Simulation summary

According to RPBE ΔSCF on r2SCAN+rVV10 geometries, a surface Ti atom (bonded to 8 Si, and to O of the adsorbate; level with the adsorbate-free surface's top heavy atom; one of 2 alike) beside intact adsorbed HCOOH on clean C54-TiSi$_{2}$(001) (coverage 0.64 per nm²) (remark: its lab check passed, but had no case like this; the thin slab distorts; the surface is metastable, as it has a lower form) has a binding energy offset of the titanium 2p3/2 photoemission peak from the substrate's own peak of 0.51 eV.